Q: What does r2SCAN meta-GGA give for I bound to the Ti vacancy in TiSi [Pnma] (I adjacent to 6 Si and 4 Ti, with off-site displacement of host Si)?
A: The shortest I-Si interatomic distance is 2.52 Å, the shortest I-Ti interatomic distance is 2.65 Å, the I offset from the closest perfect-lattice Si position (a vacancy) is 1.16 Å and the distance from I to the nearest Ti vacancy is 1.4 Å.